crystal, system, functional, remark, result
α-cristobalite SiO2(101) surface with 4.9 single silanol groups/nm², "reaction O-H* + SiH3(NsBu2) → O-SiH2(NsBu2)* + H2 (first ligand exchange; NsBu2 = di-sec-butylamido), simulation box cross-sectional area: 1.63 nm2", r²SCAN+rVV10, -, position of the slab's highest filled level on the vacuum scale prior to the reaction step -8.31 eV; slab LUMO energy relative to vacuum before the reaction step -1.60 eV; μz(TS) − μz(initial surface) per cell with z pointing out of the surface 0.43 e Å
"Si(110), with one H on each top Si atom", "etch step (*Si)(*SiH)2SiCl + HF(g) → (*Si)(*SiH)SiClF + *SiH2 (HF breaking the Si-Si chain bond), 1.25 nm² cell", r²SCAN+rVV10, "its k-points omit Γ, so the gap may be too wide", vacuum-referenced highest occupied eigenvalue of the slab prior to the step -5.47 eV; lowest unoccupied level of the slab relative to the vacuum level before reaction -3.39 eV